DFT results

Task: estimate the PET-OMat-S (machine-learned potential) result for PtIr3Ge2 (P-6m2).
Answer: formation energy per atom -0.04 eV per atom

Q: What does r²SCAN give for Ni6CuGe (No. 187) (remark: doubtful: it includes the strain energy of another functional's geometry)?
A: The formation energy per atom is -0.08 eV per atom.

Q: What does LDA give for K2AuAgTe2 (C2/m)?
A: The formation energy per atom is -0.46 eV per atom.

Q: What does PBEsol give for AgCd2GaS2Se2 (No. 8)?
A: The formation energy per atom is -0.46 eV per atom.